Calculated properties

DFT (r2SCAN) gives a (0001) surface slab of Al (~12 Å thick) (remark: doubtful) a density of states within about 0.2 eV of the Fermi level of 0.458 states/eV per atom.
DFT (PBEsol) gives the (1 0 0) surface plane of Ni3Ta in Pmmn (film 6.4 angstroms in thickness) a density of states within about 0.2 eV of the Fermi level of 0.471 states/eV per atom.
DFT (PBE) gives CrN3TiZr in Imm2 a density of states within about 0.2 eV of the Fermi level of 0.356 states/eV per atom, a spin polarisation near the Fermi level of -17.21 % and a largest spin moment on one atom of 2.117 μB.
DFT (LDA) predicts that a (100) film of WP (about 11 Å thick, with C for the outermost P) has a density of states within about 0.2 eV of the Fermi level of 0.382 states/eV per atom.
DFT (LDA) predicts that the (110) surface of Fe2CoNi in P4/mmm (5.1 Å film) has a density of states within about 0.2 eV of the Fermi level of 1.414 states/eV per atom, a spin polarisation near the Fermi level of -21.64 % and a largest spin moment on one atom of 2.614 μB.
r2SCAN+D4 gives the (1 1 0) surface plane of NaCl-type CeS (film 7.9 angstroms in thickness) (remark: doubtful) a density of states within about 0.2 eV of the Fermi level of 2.750 states/eV per atom.
DFT (LDA) gives the (0 1 0) surface plane of Ge2IrPt in Pmc21 (film 18.8 angstroms in thickness) a density of states within about 0.2 eV of the Fermi level of 0.205 states/eV per atom.
DFT (LDA) predicts that a freestanding sheet of MgSnTe4Ti in R3m (2-layer-thick film) has a density of states within about 0.2 eV of the Fermi level of 0.549 states/eV per atom, a spin polarisation near the Fermi level of 52.58 % and a largest spin moment on one atom of 0.557 μB.
DFT (PBE) predicts that a (001) surface slab of Si2W (around 12 angstroms thick, outermost silicon swapped out for arsenic) has a density of states within about 0.2 eV of the Fermi level of 0.675 states/eV per atom.
DFT (LDA) predicts that the (0 1 0) surface plane of SiTi in Cmmm (film 4.1 angstroms in thickness) has a density of states within about 0.2 eV of the Fermi level of 0.554 states/eV per atom.
DFT (LDA) predicts that AsMnW in P4/nmm has a density of states within about 0.2 eV of the Fermi level of 0.964 states/eV per atom.
DFT (PBEsol) gives the (1 0 0) surface plane of CoGePtSi in Pmn21 (film 3.5 angstroms in thickness) a density of states within about 0.2 eV of the Fermi level of 0.632 states/eV per atom.
DFT (PBEsol) predicts that FeNi2Pt in Imma has a density of states within about 0.2 eV of the Fermi level of 0.853 states/eV per atom, a spin polarisation near the Fermi level of -59.75 % and a largest spin moment on one atom of 2.932 μB.
DFT (PBEsol) gives a (010) film of Ba2GeSi (about 8 Å thick (on the ordered crystal's own axes), with Sb for the outermost Si) a density of states within about 0.2 eV of the Fermi level of 0.886 states/eV per atom.
DFT (PBE) gives the (1 1 1) surface plane of AuCu3-type In3Sc in Pm-3m (film 5.1 angstroms in thickness) (remark: doubtful) a density of states within about 0.2 eV of the Fermi level of 0.971 states/eV per atom.
DFT (r2SCAN) predicts that the (1 0 1) surface plane of Al5Cu4Fe in P4/mmm (film 8.6 angstroms in thickness) (remark: doubtful) has a density of states within about 0.2 eV of the Fermi level of 0.364 states/eV per atom.
DFT (r2SCAN) predicts that Ti2BC in P21/m has a density of states within about 0.2 eV of the Fermi level of 0.397 states/eV per atom.
DFT (PBEsol) predicts that the (1 0 0) surface plane of Ni4Pd in C2/m (film 3.6 angstroms in thickness) has a density of states within about 0.2 eV of the Fermi level of 2.044 states/eV per atom, a spin polarisation near the Fermi level of -77.56 % and a largest spin moment on one atom of 0.809 μB.
WC gives the (1 0 0) surface plane of AgIn in C2/m (film 9.6 angstroms in thickness) (remark: doubtful) a density of states within about 0.2 eV of the Fermi level of 0.374 states/eV per atom.
PW91 predicts that NiPd in R-3m has a density of states within about 0.2 eV of the Fermi level of 1.587 states/eV per atom, a mean Fermi velocity of 2.894 10⁵ m/s, a spin polarisation near the Fermi level of -75.50 % and a largest spin moment on one atom of 0.785 μB.
DFT (PBE) predicts that the (0 1 0) surface plane of In2NPSr4 in Amm2 (film 7.9 angstroms in thickness) (remark: doubtful) has a density of states within about 0.2 eV of the Fermi level of 0.406 states/eV per atom.
DFT (PBEsol) gives the (10-11) surface of Ir4Cd in R-3m (4.7 Å film) a density of states within about 0.2 eV of the Fermi level of 1.249 states/eV per atom.
DFT (r2SCAN) gives the (10-10) surface plane of NiAs-type STi (film 8.3 angstroms in thickness) a density of states within about 0.2 eV of the Fermi level of 1.089 states/eV per atom.
DFT (r2SCAN) gives fcc Pd a density of states within about 0.2 eV of the Fermi level of 1.994 states/eV per atom and a mean Fermi velocity of 3.000 10⁵ m/s.
DFT (PBEsol) gives the (001) surface of Ti2Cu in I4/mmm (15.9 Å film) a density of states within about 0.2 eV of the Fermi level of 1.317 states/eV per atom.
DFT (PBE) gives a (110) surface slab of BP (around 11 angstroms thick, outermost phosphorus swapped out for antimony) a density of states within about 0.2 eV of the Fermi level of 0.163 states/eV per atom.
DFT (r2SCAN) predicts that a (001) surface slab of AlPt (~10 Å thick) has a density of states within about 0.2 eV of the Fermi level of 0.274 states/eV per atom.
DFT (PBEsol) gives CoNiO4 in P2/m a density of states within about 0.2 eV of the Fermi level of 0.513 states/eV per atom, a spin polarisation near the Fermi level of -67.89 % and a largest spin moment on one atom of 0.701 μB.
DFT (PBEsol) gives ordered Hf0.5Ti0.5Si in P21/m a density of states within about 0.2 eV of the Fermi level of 0.288 states/eV per atom.
DFT (PBEsol) gives the (0 0 1) surface plane of F2Fe in P42/mnm (film 7.1 angstroms in thickness) (remark: not the ground state) a density of states within about 0.2 eV of the Fermi level of 0.392 states/eV per atom, a spin polarisation near the Fermi level of -100 % and a largest spin moment on one atom of 3.376 μB.
DFT (PBE) gives the (1 1 1) surface plane of L12 GaNi3 (film 4.1 angstroms in thickness) a density of states within about 0.2 eV of the Fermi level of 1.280 states/eV per atom, a spin polarisation near the Fermi level of -58.02 % and a largest spin moment on one atom of 0.389 μB.
PBE+D3(BJ) gives a freestanding sheet of NbSSe in R3m (3-layer-thick film) a density of states within about 0.2 eV of the Fermi level of 0.888 states/eV per atom.